With HSE06, on the structure from r²SCAN, of the electrons alone, at long wavelengths, we obtain for Ge5Si11 (space group P1) a n_HSE06 of 3.464 and a birefringence at the HSE06 level of 0.004.